[DFT-HSE06] Sr3AsSb in Pmmn, (100) surface, 4.7 Å film: IP = 3.0 eV